Computed values

Calculations on the reaction Nb-O + HF → Nb-F + H-O of one molecule with one Nb-O bond in amorphous phase of Nb₂O₅ (arithmetic mean across 3 typical bonds) with rev-vdW-DF2 on r²SCAN+rVV10 geometries (remark: barely checked against measurements; a learned potential made the glass; probably about 0.2 eV too low, to judge by coupled cluster on molecules; the search is unsure in glasses with a metal; many such bonds gave no path; at some sites the attacked bond doesn't fully break; at some sites a higher saddle may lie on the way) yield an E(TS) − E(free molecule) − E(empty glass) of 0.30 eV.
With r²SCAN on r²SCAN+rVV10 geometries, we obtain for the reaction Si-O + H2S → Si-SH + H-O of one molecule with one Si-O bond in hybrid organosilica glass (SiCOH) with CH₂ substituted for one in four bridging oxygens (simulation cell Si₃₂C₁₆O₄₈H₃₂) (single site chosen for a low-energy transition state: bond length 1.64 Å, Si under attack with 3 O and 1 C neighbors, departing O with 2 Si neighbors and a bond angle of 135°) (remark: barely checked against measurements; the glass is a bond-switching model; probably about 0.2 eV too low, to judge by coupled cluster on molecules) an E(TS) − E(free molecule) − E(empty glass) of 1.74 eV and a barrier height from the molecule's lowest-energy configuration adjacent to the bond of 1.60 eV.
With r²SCAN on r²SCAN+rVV10 geometries, we obtain for the reaction Sr-O + NH3 → Sr-NH2 + H-O of one molecule with one Sr-O bond in amorphous phase of SrTiO₃ (arithmetic mean across 3 typical bonds) (remark: barely checked against measurements; a learned potential made the glass; probably about 0.2 eV too low, to judge by coupled cluster on molecules; the search is unsure in glasses with a metal; at some sites the attacked bond doesn't fully break) an E(TS) − E(free molecule) − E(empty glass) of 1.95 eV.
With rev-vdW-DF2 on r²SCAN+rVV10 geometries, we obtain for the reaction S-S + HCl → S-Cl + H-S of one molecule with one S-S bond in amorphous phase of GeS₂ (at one 2.06 Å bond picked for a low product, with the attacked S bonded to 1 S and 1 Ge, and the leaving S to 1 S and 1 Ge at an angle of 114° to the bond) (remark: barely checked against measurements; a learned potential made the glass; probably about 0.2 eV too low, to judge by coupled cluster on molecules) an E(TS) − E(free molecule) − E(empty glass) of 1.41 eV and a barrier height from the molecule's lowest-energy configuration adjacent to the bond of 1.88 eV.
Calculations on the reaction Ge-O + HBr → Ge-Br + H-O of one molecule with one Ge-O bond in amorphous phase of GeO₂ (representative scissile bond of 1.76 Å, attacked Ge center 4-fold coordinated by O, departing O 2-fold by Ge with a bond angle of 116°) with r²SCAN+rVV10 (remark: barely checked against measurements; a learned potential made the glass; probably about 0.2 eV too low, to judge by coupled cluster on molecules; the highest of 2 saddles; the attacked bond doesn't fully break) yield an E(TS) − E(free molecule) − E(empty glass) of 0.50 eV and a barrier height from the molecule's lowest-energy configuration adjacent to the bond of 0.56 eV.
Calculations on the reaction Si-O + HBr → Si-Br + H-O of one molecule with one Si-O bond in SiOCN (amorphous, 11 at% H, model formula Si₄₀O₄₀N₁₈C₁₀H₁₄) (lowest value found among bonds of this type) with rev-vdW-DF2 on r²SCAN+rVV10 geometries (remark: barely checked against measurements; the glass is a bond-switching model; probably about 0.2 eV too low, to judge by coupled cluster on molecules) yield an E(TS) − E(free molecule) − E(empty glass) of 0.33 eV.
With r²SCAN on r²SCAN+rVV10 geometries, we obtain for the reaction Si-N + CH3OH → Si-OCH3 + H-N of one molecule with one Si-N bond in amorphous Si2N2O (at one 1.73 Å bond picked for a low transition state, with the attacked Si bonded to 1 O and 3 N, and the leaving N to 3 Si at angles of 93° and 156° to the bond) (remark: barely checked against measurements; a learned potential made the glass; probably about 0.2 eV too low, to judge by coupled cluster on molecules; the attacked bond doesn't fully break; a higher saddle may lie on the way) an E(TS) − E(free molecule) − E(empty glass) of 1.41 eV.
Calculations on the reaction OH* + N2H4 → NHNH2* + H2O (surface group's replacement) on hydroxylated wurtzite ZnO(0001), OH_br density = 5.6 nm⁻² (br = bridging) (periodic surface cell, 1.08 nm²) with rev-vdW-DF2//r²SCAN+rVV10 (remark: not checked against measurements; the polar slab has an unscreened field; the product isn't quite the equation's) yield a saddle-point energy relative to the separated reactants of -1.22 eV and a reverse activation energy from the adsorbed products of 0.06 eV.
With rev-vdW-DF2//r²SCAN+rVV10, we obtain for the reaction O-H* + ZnEt2 → O-ZnEt* + C2H6 (first ligand exchange) on hydroxylated rutile SnO₂(110) (4.7 terminal OH nm⁻², 4.7 bridging OH nm⁻²) (periodic surface cell, 1.29 nm²) (remark: r2SCAN+rVV10 missed its lab check on barriers; sensitive to the slab's thickness; the path was followed in a higher electronic state) a saddle-point energy relative to the separated reactants of -0.10 eV and a reverse activation energy from the adsorbed products of 1.40 eV.
Calculations on the reaction Se-Se + HBr → Se-Br + H-Se of one molecule with one Se-Se bond in amorphous phase of GeSe₂ (representative site, Se–Se bond 2.35 Å, attacked Se bound to 1 Se and 1 Ge, leaving Se bound to 1 Se and 1 Ge at 91° to the bond) with PBE0-D3(BJ) on r²SCAN+rVV10 geometries (remark: barely checked against measurements; a learned potential made the glass; probably about 0.2 eV too low, to judge by coupled cluster on molecules; includes a lasting rearrangement of the glass) yield an E(TS) − E(free molecule) − E(empty glass) of 1.06 eV.
Calculations on the reaction Al-O + H2 → Al-H + H-O of one molecule with one Al-O bond in amorphous phase of Al₃O₃N (attack on Al bonded to 3 O and 1 N, at one 1.74 Å bond chosen for a low-energy TS, the leaving O linking 3 Al with angles of 117° and 126° to that bond) with PBE0-D3(BJ) on r²SCAN+rVV10 geometries (remark: barely checked against measurements; a learned potential made the glass; probably about 0.2 eV too low, to judge by coupled cluster on molecules; the search is unsure in glasses with a metal; the attacked bond doesn't fully break) yield an E(TS) − E(free molecule) − E(empty glass) of 1.18 eV and a barrier height from the molecule's lowest-energy configuration adjacent to the bond of 0.70 eV.
With HSE06-D3(BJ)//r²SCAN+rVV10, we obtain for the etch step (*N)2SiF2 + HCl(g) → (*N)SiClF2 + *NH (HCl breaking the Si-N back bond; once the site has reacted with 1 HF) on β-Si3N4(10-10) with 4.5 NH2 and 4.5 NH per nm² (1.32 nm² cell) (remark: r2SCAN+rVV10 missed its lab check on barriers; a higher saddle may lie on the way; the saddle covers only a later part of the step) a relative TS energy (separated reactants = 0) of 1.16 eV.
With rev-vdW-DF2 on r²SCAN+rVV10 geometries, we obtain for the reaction W-O + H2O → W-OH + H-O of one molecule with one W-O bond in amorphous phase of WO₃ (site selected for a low-lying product state, W–O distance 1.84 Å, first shell of 4 O for the attacked W and 2 W for the leaving O, W–O–W = 122°) (remark: barely checked against measurements; a learned potential made the glass; other bonds change too; its cells are open ones, with large voids; probably about 0.2 eV too low, to judge by coupled cluster on molecules; the search is unsure in glasses with a metal) an E(TS) − E(free molecule) − E(empty glass) of -0.01 eV and a barrier height from the molecule's lowest-energy configuration adjacent to the bond of 0.50 eV.
Calculations on the etch step (*Ge)GeCl3 + Cl(g) → *Ge• + GeCl4(g) (Cl• breaking the last Ge-Ge back bond) on Ge(111) whose top-layer Ge atoms each carry one H (1.25 nm^2 surface supercell) with r²SCAN+rVV10 (remark: this method missed its lab check on barriers; a barrierless path may exist; any barrier to the etchant's arrival is left out; its electronic state is in doubt; semilocal DFT tends to lower or remove radicals' barriers; the saddle covers only a later part of the step; without the halogen atom's spin-orbit coupling) yield a transition-state energy vs. reactants at infinite separation of -1.16 eV.
With r²SCAN+rVV10, we obtain for the reaction B-O + H2S → B-SH + H-O of one molecule with one B-O bond in amorphous Si₂₈B₆P₄O₇₅ (BPSG, 3 B : 2 P : 14 Si) (at one 1.37 Å bond of the attacked BO3 unit, selected for low transition-state energy, the leaving O bridging 1 B and 1 Si at an angle of 118°) (remark: barely checked against measurements; the glass is a bond-switching model; probably about 0.2 eV too low, to judge by coupled cluster on molecules; the attacked bond doesn't fully break; a higher saddle may lie on the way) an E(TS) − E(free molecule) − E(empty glass) of 1.00 eV and a barrier height from the molecule's lowest-energy configuration adjacent to the bond of 1.50 eV.
Calculations on the reaction La-O + NH3 → La-NH2 + H-O of one molecule with one La-O bond in amorphous phase of La₂Hf₂O₇ (for cleavage of one typical La–O bond of length 2.55 Å, La center bound to 8 O, departing O bound to 1 Hf and 3 La, angles at O of 90°, 102° and 103° to the bond) with PBE0-D3(BJ) on r²SCAN+rVV10 geometries (remark: barely checked against measurements; a learned potential made the glass; other bonds change too; probably about 0.2 eV too low, to judge by coupled cluster on molecules; the search is unsure in glasses with a metal; the energy may include a settling of the glass; a higher saddle may lie on the way) yield an E(TS) − E(free molecule) − E(empty glass) of 1.66 eV.
Calculations on the ligand transfer F* + In(CH3)3 → CH3* + InF(CH3)2, which hands CH3 to a top Zr atom (originally bonded to 6 F) on β-ZrF₄ (1̄11) surface (1.80 nm^2 surface supercell) with HSE06-D3(BJ)//r²SCAN+rVV10 (remark: r2SCAN+rVV10 missed its lab check on barriers; a higher saddle may lie on the way; a lower path may exist; the barrier may be largely the molecule's release from another site; the saddle may be that of another motion) yield a transition-state energy vs. reactants at infinite separation of -0.26 eV, a reverse activation energy from the adsorbed products of 0.64 eV and a highest overall barrier between any state and a later state, with the desorption step counted of 2.06 eV.
Calculations on the reaction B-N + HBr → B-Br + H-N of one molecule with one B-N bond in amorphous SiBCN with 8% H (modelled as Si28B24N54C8H10) (mean over 2 typical bonds) with r²SCAN+rVV10 (remark: barely checked against measurements; the glass is a bond-switching model; this glass's gap and easiest reactions may be those of defects; probably about 0.2 eV too low, to judge by coupled cluster on molecules; many such bonds gave no path; the molecule may have easier ways to react; at some sites the attacked bond doesn't fully break) yield an E(TS) − E(free molecule) − E(empty glass) of 2.33 eV and a barrier height from the molecule's lowest-energy configuration adjacent to the bond of 1.61 eV.
Calculations on the reaction Zn-O + NH3 → Zn-NH2 + H-O of one molecule with one Zn-O bond in amorphous phase of ZnSnO₃ (arithmetic mean across 3 typical bonds) with PBE0-D3(BJ) on r²SCAN+rVV10 geometries (remark: barely checked against measurements; a learned potential made the glass; probably about 0.2 eV too low, to judge by coupled cluster on molecules; the search is unsure in glasses with a metal; at some sites it includes a lasting rearrangement of the glass; at some sites the energy may include a settling of the glass) yield an E(TS) − E(free molecule) − E(empty glass) of 1.70 eV.
Calculations on the reaction Si-O + HBr → Si-Br + H-O of one molecule with one Si-O bond in fluorine-doped silicate glass (SiOF) with 7 at% F (Si₃₆F₈O₆₈ supercell) (for one 1.62 Å bond between the attacked Si (bound to 1 F, 3 O) and the leaving O (bound to 2 Si, bond angle 122°), selected for a low-energy transition state) with r²SCAN on r²SCAN+rVV10 geometries (remark: barely checked against measurements; the glass is a bond-switching model; probably about 0.2 eV too low, to judge by coupled cluster on molecules; the attacked bond doesn't fully break) yield an E(TS) − E(free molecule) − E(empty glass) of 1.28 eV and a barrier height from the molecule's lowest-energy configuration adjacent to the bond of 0.93 eV.
Calculations on the reaction Si-CH3 + H2S → Si-SH + CH4 of one molecule with one Si-CH3 bond in low-k organosilicate glass (SiCOH) with a 1:1 CH3:Si ratio (Si₂₂C₂₂O₃₃H₆₆ supercell) (single site chosen for a low-energy transition state: bond length 1.84 Å, Si under attack with 3 O and 1 C neighbors, departing C with 3 H and 1 Si neighbors and angles to the bond of 111°, 111° and 112°) with rev-vdW-DF2 on r²SCAN+rVV10 geometries (remark: barely checked against measurements; the glass is a bond-switching model; probably about 0.2 eV too low, to judge by coupled cluster on molecules) yield an E(TS) − E(free molecule) − E(empty glass) of 1.81 eV and a barrier height from the molecule's lowest-energy configuration adjacent to the bond of 2.26 eV.
Calculations on the reaction Si-O + NH3 → Si-NH2 + H-O of one molecule with one Si-O bond in amorphous phase of Y₂Si₂O₇ (arithmetic mean across 3 typical bonds) with rev-vdW-DF2 on r²SCAN+rVV10 geometries (remark: barely checked against measurements; a learned potential made the glass; probably about 0.2 eV too low, to judge by coupled cluster on molecules; the search is unsure in glasses with a metal; at some sites a higher saddle may lie on the way; at some sites it includes a lasting rearrangement of the glass; at some sites the H passes by way of another atom) yield an E(TS) − E(free molecule) − E(empty glass) of 2.46 eV.
Calculations on the reaction Zr-O + H2 → Zr-H + H-O of one molecule with one Zr-O bond in amorphous Zr2Al2O7 (at one 2.16 Å bond picked as typical, with the attacked Zr bonded to 6 O, and the leaving O to 1 Al and 2 Zr at angles of 117° and 125° to the bond) with r²SCAN on r²SCAN+rVV10 geometries (remark: barely checked against measurements; a learned potential made the glass; other bonds change too; probably about 0.2 eV too low, to judge by coupled cluster on molecules; the search is unsure in glasses with a metal; the attacked bond doesn't fully break) yield an E(TS) − E(free molecule) − E(empty glass) of 2.54 eV and a barrier height from the molecule's lowest-energy configuration adjacent to the bond of 1.58 eV.
With r²SCAN on r²SCAN+rVV10 geometries, we obtain for the reaction Si-N + H2 → Si-H + H-N of one molecule with one Si-N bond in hydrogenated amorphous SiCN with 21 atomic percent hydrogen (simulated as Si₄₆N₃₂C₂₆H₂₈) (bond selected as typical, Si–N distance 1.79 Å, first shell of 4 N for the attacked Si and 3 Si for the leaving N, Si–N–Si angles involving the bond 115°, 124°) (remark: barely checked against measurements; the glass is a bond-switching model; this glass's gap and easiest reactions may be those of defects; probably about 0.2 eV too low, to judge by coupled cluster on molecules) an E(TS) − E(free molecule) − E(empty glass) of 2.53 eV and a barrier height from the molecule's lowest-energy configuration adjacent to the bond of 1.96 eV.